Computed values

formula & space group & theory & result \\
\hline
Tl2Ag2US4 & C2/m & r2SCAN & uranium site moment 1.95 μB \\
tetragonal LaSc2Mg & P4mm, no. 99 & r2SCAN & lanthanum site moment 0.10 μB \\
tetragonal TaFe2Rh & P4/mmm, no. 123 & r2SCAN & tantalum site moment -0.52 μB; iron site moment 2.39 μB; rhodium site moment 0.10 μB \\
cubic NaIn2CrF6 & Fm-3m, no. 225 & r²SCAN+U & chromium site moment 2.41 μB \\
rhombohedral Li3CeS3 & R-3, no. 148 & r2SCAN & cerium site moment 1.00 μB \\
orthorhombic TiTa14Cr & Cmmm, no. 65 & r2SCAN & titanium site moment -0.78 μB; chromium site moment 2.39 μB \\
orthorhombic NbV6Ru5 & Cmmm, no. 65 & r2SCAN & niobium site moment -0.18 μB \\
CsAgNiF5 & Imma & r²SCAN+U & silver site moment -0.51 μB; nickel site moment 1.70 μB \\
monoclinic SrPaBr6 & C2/c, no. 15 & r²SCAN+rVV10 & protactinium site moment 0.97 μB \\
cubic Ni3VS4 & P-43m, no. 215 & r2SCAN & nickel site moment 0.77 μB; vanadium site moment -0.03 μB; sulfur site moment 0.10 μB \\
monoclinic Li2Cr3WO8 & Cc, no. 9 & r²SCAN+U & tungsten site moment 0.45 μB \\
Cs3CaCr2Br9 & P-3m1 & r²SCAN+U+rVV10 & chromium site moment 3.69 μB \\